amorphous SiO2 with 4.1 OH per nm², bis(ethylcyclopentadienyl)ruthenium adsorbed on a full inhibitor layer of tris(dimethylamino)(methyl)silane (bound by SiMe(NMe2)3 + H* → SiC5H15N2* + C2H7N; 1.4 per nm²), less one molecule per cell,, 1.45 nm² cell by transition-state theory on r²SCAN+rVV10 (remark: not checked against measurements; one patch of a glass that a learned potential made; the slab has a lower form; with estimated vibrations) => Arrhenius activation energy of molecular desorption (250 °C) 1.05 eV, log10 of the prefactor of molecular desorption in s⁻¹ (250 °C) 18.2, log10 of the rate constant of molecular desorption in s⁻¹ (150 °C) 5.8, log10 of the rate constant of molecular desorption in s⁻¹ (250 °C) 8.2, log10 of the rate constant of molecular desorption in s⁻¹ (350 °C) 9.8
low-density amorphous InGaZnO4 (5.53 g/cm³), Ga atom (bonded to 4 O at 1.80 to 1.93 Å), defect-free, melt-quenched sample 6 by HSE06 on r²SCAN geometries (remark: such values missed their lab check; a learned potential made the glass) => quadrupole coupling C_Q of ⁷¹Ga 24.1 MHz
Cl-Si(100) surface (2×1, 1 Cl on each dimer atom), etch step (*Si)2SiCl2 + H2O(g) → (*Si)SiCl2(OH) + *SiH (H2O breaking the Si-Si back bond; once the site has reacted with 1 Cl2), 1.18 nm² supercell by r²SCAN+rVV10 (remark: includes the strain of a crowded layer) => zero-point correction to the activation barrier (from the adsorbed state) 0.06 eV, zero-point correction to the transition-state energy (relative to the separated reactants) 0.08 eV, zero-point correction to the adsorption energy before reaction 0.02 eV, zero-point correction to the reaction energy (from the separated reactants to the product) 0.03 eV
a single Mo adatom on Ru(0001) with Ir in a quarter of its top layer by DFT-PBEsol (remark: the same calculation in r2SCAN+rVV10 missed its lab check on metal adatoms; the added element's arrangement is assumed) => adsorption energy from the free atom (negative if bound) -6.004 eV
Σ11 (113)[1-10] symmetric tilt grain boundary in fluorite NiSi2 by LAK + Landauer transport (remark: the same calculation in r2SCAN missed its lab check on pure metals' clean boundaries) => specific resistance 3.69 fΩ m², mean electron reflection probability 65.8 %, Landauer conductance per area 0.1782 ×10¹⁵ S/m²
m-HfO2, Ru in an interstitial position (Ru_i), M_tot = 1 μ_B at q = +1, M_tot = 0 μ_B at q = 0 by DFT-r2SCAN => mass-weighted displacement ΔQ between the charge states (+1/0) 3.10 amu^½ Å, largest displacement of an atom between the charge states (+1/0) 0.16 Å
H-covered bcc Mo(100) (8.2 H/nm², random deposition followed by annealing), mean of 2 realizations, slab cross-section 159 Å² by LAK + Boltzmann transport (remark: the same calculation in r2SCAN missed its lab check; the bare face reconstructs in this cell) => diffuseness 1 - p of electron scattering (share of drift momentum lost, 0 if specular) 0.894, added resistivity times thickness per surface of a thick film 12.03 μΩ cm nm